Calculated properties

Within r²SCAN+rVV10//rev-vdW-DF2, the surface reaction H2(ad) → 2 H(ad) on Ir(111) with coadsorbed acetylacetonate (acac) at 3.1 nm⁻² (1.61 nm² cell, acac: acetylacetonate) (remark: the same calculation in rev-vdW-DF2 missed its lab check on clean surfaces' barriers; the layer has a lower arrangement that the search missed; the search may have missed a lower arrangement of the layer; no saddle, as the path falls straight to the products; the top lies below the separated reactants or products) is found to have an Ea,app along the proposed path (gas-phase reactant as reference) of -0.34 eV.